DFT results

Task: estimate the dielectric-dependent r2SCAN hybrid on r2SCAN geometries result for Si on As's site at the Al core of the 90° Shockley partial in AlAs (F-43m) (Burgers vector 1/6⟨112⟩, line along ⟨110⟩, glide plane (111), core structure: glide set, with the double-period reconstruction, one defect per 16.1 Å of line) (remark: the same calculation in r2SCAN missed its lab check in Si; includes the potential of a charged line, which depends on the cell).
Answer: binding energy to the dislocation (positive if they attract, Fermi level at mid-gap, charge +1 at the core and -1 in the bulk) 0.74 eV